Computed values

[PW91] monoclinic ordered ZnS0.75Se0.25 (Pm), indium on the zinc site (site 1 of 4), dopant: In, 25%: calculated widest gap near the Fermi level = 0.602 eV, calculated gap between filled and empty levels = 0.000 eV
[r²SCANh] orthorhombic ordered Ga0.75Al0.25N (Pmc21): calculated widest gap near the Fermi level = 3.419 eV, calculated gap between filled and empty levels = 3.419 eV [measured: Ga0.75Al0.25N (alloy): optical gap = 4.2 eV (film, nanostructure, 10 K, approximate absorption edge, waveguide layer in GaN quantum dot heterostructure, photoluminescence excitation)]
[DFT-PBE] tetragonal LaAlO3 (I4/mcm), neutral lanthanum vacancy, 40-atom host supercell (remark: doubtful: the moment doesn't fit the electron count, so bands are partly filled on this k-mesh): calculated widest gap near the Fermi level = 3.925 eV, calculated gap between filled and empty levels = 0.000 eV [measured: undoped LaAlO3 (amorphous): band gap = 5.6 eV]
[DFT-PBEsol] ordered In0.5Ga0.5Te, neutral indium vacancy (site 2 of 2) in a sheet, 36-atom host supercell: calculated widest gap near the Fermi level = 0.969 eV, calculated gap between filled and empty levels = 0.000 eV